monoclinic TlGaSeTe (Cm) | TPSS (remark: doubtful: it includes the strain energy of another functional's geometry) | formation energy -0.3 eV atom⁻¹
hexagonal Ge3C (P-6m2) | GFN1-xTB (tight binding) | lowest Γ-point phonon frequency excluding acoustic modes (imaginary reported as negative) 43.90 1/cm
ZrHfO4 (P-4m2), at 3 GPa | DFT-r2SCAN | calculated lowest direct band-gap energy E_dir 4.948 eV
S (Pm-3m) | rSCAN | N(E) within ~0.2 eV of EF 0.438 states/eV per atom